First-principles data

| crystal | case | functional | remark | result |
|---|---|---|---|---|
| the aqueous cleavage of the Si-O bond of Si(OH)F2-OSiH3 (a cluster model of SiO2) by acid hydrolysis with H3O⁺ | 3 further explicit waters, etchant at 1 mol/L, associative path | PBE0-D3(BJ)/SMD//B3LYP-D4 | this method missed its lab check; the change with temperature is unreliable; probably too high, as the hydronium must stay beside the bond | log10 of the per-bond transition state theory rate in s⁻¹ at 80 °C in 1 M etchant 0.5; log10 of the per-bond transition state theory rate in s⁻¹ at 160 °C in 1 M etchant 0.8 |
| gaseous [Ag(NEtMe)]2 | - | PBE0-D3(BJ) | - | Ag-N internuclear separation (center-ligand) 2.254 Å; central Ag atomic charge from intrinsic atomic orbitals 0.54 e; Bader partial charge on the Ag centre 0.46 e; d(M···M), M = central atom 2.698 Å |